## indium manganese iron oxide (In2MnFeO6) (P-6m2, #187), tin at the indium position (Sn_In), 1 in 6
GGA-PBE results
remark: not the ground state
substitution energy: 0.29 eV

## Al4As3P (P-43m, #215), nickel at the aluminum position (Ni_Al), 1 in 16
PET-OMat-S (machine-learned potential) results
substitution energy: 2.31 eV

## SnSi4C5 (Cm, #8), boron at the carbon position (B_C) (site 5 of 5), 1 in 15
PET-OMat-S (machine-learned potential) results
substitution energy: 1.36 eV

## chromium nickel selenide (CrNiSe2) (P-3m1, #164), bismuth at the selenium position (Bi_Se), 1 in 18
GGA-PBEsol results
substitution energy: 1.58 eV

## MnBi2Se2Te2 (P1, #1), arsenic at the selenium position (As_Se) (next to 3 Bi), 1 in 8
r²SCAN+rVV10 results
remark: doubtful: it includes the strain energy of another functional's geometry
substitution energy: 1.29 eV

## BST50 (P4mm, #99), sodium at the strontium position (Na_Sr), 1 in 4
MACE-MPA-0 (machine-learned potential) results
substitution energy: 3.82 eV

## Pd3Li3Al2 (Pmm2), Ag substituting for Pd (site 1 of 2), 1 in 12
LAK results
remark: doubtful: it includes the strain energy of another functional's geometry
substitution energy: 0.89 eV

## HgAl2S4 (I41/amd), Tl substituting for Hg, 1 in 4
MACE-MPA-0 (machine-learned potential) results
substitution energy: 0.35 eV

## TiSiC2 (Cm, #8), arsenic at the carbon position (As_C) (site 3 of 10), 1 in 20
r²SCAN results
substitution energy: 2.51 eV

## titanium phosphide (Ti2P) (P31m, #157), selenium at the phosphorus position (Se_P) (site 2 of 2), 1 in 9
LAK results
remark: doubtful: it includes the strain energy of another functional's geometry
substitution energy: 1.24 eV

## ThNi2 (Fd-3m), Au substituting for Ni, 1 in 16
GGA-PBEsol results
substitution energy: 0.12 eV

## nonacobalt octasulfide (I4/mmm, #139), phosphorus at the sulfur position (P_S) (5-fold site), 1 in 16
GGA-PBEsol results
substitution energy: 0.14 eV

## calcium manganese silicide (CaMnSi) (P4/nmm, #129), gallium at the silicon position (Ga_Si), 1 in 8
r²SCAN results
remark: doubtful: it includes the strain energy of another functional's geometry
substitution energy: 0.45 eV

## AlCu (P4/mmm), Ag substituting for Cu, under +1.5% of biaxial strain in the (001) plane, 1 in 16
PET-OMat-S (machine-learned potential) results
substitution energy: 0.59 eV

## MoSiC2 (P3m1, #156), boron at the carbon position (B_C) (site 4 of 6), 1 in 24
GGA-PBEsol results
substitution energy: 0.34 eV

## BeBr2 (P3121), Au substituting for Be, 1 in 9
GGA-PBE results
substitution energy: 3.15 eV

## tantalum niobium phosphide (TaNb3P4) (Pmm2, #25), zirconium at the niobium position (Zr_Nb) (site 3 of 3), under -1.2% of biaxial strain in the (010) plane ({100} on the underlying tetragonal axes), 1 in 12
GGA-PBEsol results
substitution energy: -0.06 eV

## θ-Al2Cu, silver at the copper position (Ag_Cu), 1 in 8
rVV10 results
remark: doubtful: it includes the strain energy of another functional's geometry
substitution energy: 0.85 eV

## molybdenum phosphide (P3m1, #156), arsenic at the phosphorus position (As_P), 1 in 18
rVV10 results
remark: doubtful: it includes the strain energy of another functional's geometry
substitution energy: 1.11 eV

## Cd2TeSe (P-4m2, #115), indium at the cadmium position (In_Cd), 1 in 16
r²SCAN results
remark: doubtful
substitution energy: 0.84 eV

## palladium titanium molybdenum sulfide (PdTiMoS6) (Cm, #8), antimony at the sulfur position (Sb_S) (site 4 of 6), 1 in 18
PET-OMat-S (machine-learned potential) results
remark: doubtful: it includes the strain energy of another functional's geometry
substitution energy: 0.86 eV

## trigonal Te (P3121), Sb substituting for Te, 1 in 27
r²SCAN results
remark: doubtful: it includes the strain energy of another functional's geometry
substitution energy: 0.06 eV

## HfTi5N6 (P-1), O substituting for N (next to 2 Hf and 4 Ti), 1 in 12
RPBE results
remark: doubtful: it includes the strain energy of another functional's geometry
substitution energy: -1.50 eV

## Bi4S3Se3 (Pm), Pb substituting for Bi (site 7 of 8), 1 in 16
r²SCAN+rVV10 results
remark: doubtful: it includes the strain energy of another functional's geometry
substitution energy: 0.48 eV